crystal & system & method & remark & out-of-plane E-field in the film (negative if depolarizing) [MV/cm] \\
\hline
short-circuited CoSi$_{2}$(111)/Ga$_{0.67}$Sc$_{0.33}$N(0001)/CoSi$_{2}$(111) capacitor with a wurtzite film and Si-terminated electrodes & N = 8 cation planes, ordered alloy, minority cation in zigzag chains, fluorite-type CoSi$_{2}$ strained to the film, abrupt monodomain model & r2SCAN+rVV10 & not checked against measurements & 3.6 \\
ferroelectric orthorhombic (Pca2_1) HfO$_{2}$(111) sandwiched between short-circuited Ag(111) electrodes & thickness 6 cation planes, fcc-Ag strained in plane to the ferroelectric, atomically sharp interfaces, monodomain, polarization with respect to the cubic fluorite phase & TASK on r2SCAN+rVV10 geometries & not checked against measurements; the electrode is strained by up to 7.0%; an electrode reconstructed & -4.3 \\
a shorted capacitor of polar (Pca21) HfO2 (001) between V-ended VN(111) electrodes & 8 cation planes thick, rock-salt VN strained to fit the film, abrupt single-domain model, polarization counted from cubic fluorite & PBEsol on r2SCAN+rVV10 geometries & not checked against measurements & 2.8 \\
wurtzite-type AlN(0001) layer contacted on both sides by grounded TaC(110) electrodes & film: 8 cation layers, single domain, electrodes: cubic (B1) TaC strained to film, interfaces: abrupt & RPBE on r2SCAN+rVV10 geometries & not checked against measurements; an electrode reconstructed & -0.5 \\
short-circuited Ru(0001)/Hf$_{0.5}$Zr$_{0.5}$O$_{2}$(111)/Ru(0001) capacitor with a polar Pca2_1 film & 6 cation monolayers, chemically ordered alloy, epitaxially strained hcp Ru, ideal abrupt monodomain, nonpolar reference cubic fluorite, Ta substituted for the electrode metal in the plane next to the film at the top interface, P pointing toward the bottom, away from the top interface & PBEsol on r2SCAN+rVV10 geometries & not checked against measurements; an electrode reconstructed & 4.7 \\
short-circuited W(110)/Hf$_{0.5}$Zr$_{0.5}$O$_{2}$(001)/W(110) capacitor with a polar Pca2_1 film & 8 cation planes thick, ordered alloy, bcc W strained to fit the film, single domain, polarization counted from cubic fluorite, with Ge in place of all the outermost cations at its top interface, polarized away from the top interface & r2SCAN+rVV10 & not checked against measurements; an interface reacted & -3.8 \\
Pt(001) top electrode / P4mm BaTiO$_{3}$(001) / SrO-terminated SrRuO$_{3}$(001) bottom electrode stack under short-circuit conditions & 17 cation planes, TiO$_{2}$-terminated, cubic perovskite SrRuO$_{3}$ and fcc Pt electrodes strained to the film, abrupt single-domain model, P down, away from the top interface & TASK on r2SCAN+rVV10 geometries & not checked against measurements; sensitive to spin; a band edge is near the Fermi level in r2SCAN+rVV10, so carriers may spill into the film & -0.7 \\
short-circuited Ru(0001)/ZrO$_{2}$(111)/Ru(0001) capacitor with a polar Pca2_1 film & 6 cation planes thick, hcp Ru strained to fit the film, abrupt single-domain model, polarization counted from cubic fluorite, with 1/2 O added and 1/2 H added for each outermost cation at its top interface, polarized toward the top interface & PBEsol on r2SCAN+rVV10 geometries & not checked against measurements & 3.6 \\